Computed values

Crystal; System; Functional; Minimum intra-cluster Re-Re bond length [Å]; min. distance to a surface tungsten atom [Å]; Overall charge state of the cluster from Bader charge analysis [e]; Σm_Hirshfeld over the cluster atoms (spin only) [Bohr magnetons]; Cluster adhesion energy referenced to the unrelaxed gas-phase cluster in its supported shape (positive means bound) [eV]
clean W-terminated WC(0001) surface with an adsorbed Re_5 cluster; most stable 3D or vertical isomer; r²SCAN+rVV10; 2.40; 2.52; -1.13; 1.0; 16.76